Calculated properties

Compound; Symmetry; Case; Method; Result
MgHfZn2; Fm-3m, cubic; (110) slab, 6.9 Å film; r²SCAN+SOC; surface energy per unit area 1.39 J/m2
Ba2PdCuAl6; R-3m; neutral Cu vacancy, 40-atom cell, from the pure elements; r²SCAN; defect formation enthalpy ΔHf 1.86 eV
CsScS2; R3m; -; PBEsol; lowest optical phonon frequency at Γ (imaginary shown as negative) 71.65 1/cm
LaIrZn; P-6m2, hexagonal; -; PBEsol; "electronic DOS in a window of about ±0.2 eV centered on the Fermi energy 0.462 states/eV per atom; average vF 4.219 10⁵ m/s; c11 144.3 GPa; c12 149.3 GPa; c13 67.21 GPa; c33 110.1 GPa"
Zr3Zn2O; P4132; (001) surface, 3.6 Å film; PBEsol; E_vac − EF 3.48 eV
Ag3Cu; P-6m2; (11-20) surface, 8.4 Å film; r²SCAN; "average distance from each atom to its closest neighbor 2.607 Å; height difference between the highest and lowest nuclei in the film 7.111 Å; shortest interatomic distance 2.385 Å"
Ge3O4; -; (010) slab, about 12 Å thick, with Se for the outermost O; HSE06; electronic DOS in a window of about ±0.2 eV centered on the Fermi energy 0.047 states/eV per atom
Fe4GaGe3; R3, rhombohedral; point defect Si_Ge, 1 in 12; r²SCAN; "electronic DOS in a window of about ±0.4 eV centered on the Fermi energy 0.565 states/eV per atom; DOS spin polarization near EF -37.89 %; net μ_spin per cell 30.23 μ_B; highest spin magnetic moment among all atomic sites 2.219 μ_B"